Computed values

| compound | system | theory | remark | result |
|---|---|---|---|---|
| substitutional F at the O site in a-InGaZnO with In:Ga:Zn = 1:2:1 | charge -1, as a fluoride ion, with two electrons trapped near it, with F bonded to Zn at 2.11 Å, In at 2.23 Å, In at 2.31 Å | r2SCAN meta-GGA | a learned potential made the glass | highest local vibrational mode frequency of the defect (harmonic, frozen host) 333 1/cm; Bader charge on that F atom -0.82 e |
| gas-phase reaction WCl5 + Si(NH2)4 → W(NH2)Cl4 + SiCl(NH2)3 | second reactant: a molecular model of an amino group; surface modeled: silicon nitride | transition-state theory with Eckart tunneling on PBE0-D3(BJ)//ωB97X-D3(BJ) | not checked against measurements; another of the model's groups binds in the highest saddle, which may lie too low; overstated, as the saddle lies below the reactants; strong spin-orbit coupling is left out | base-10 logarithm of the limiting high-pressure rate constant k$_∞$ in cm³ molecule⁻¹ s⁻¹ at 100 °C -13.4; base-10 logarithm of the limiting high-pressure rate constant k$_∞$ in cm³ molecule⁻¹ s⁻¹ at 200 °C -14.1; base-10 logarithm of the limiting high-pressure rate constant k$_∞$ in cm³ molecule⁻¹ s⁻¹ at 300 °C -14.5; base-10 logarithm of the limiting high-pressure rate constant k$_∞$ in cm³ molecule⁻¹ s⁻¹ at 400 °C -14.8 |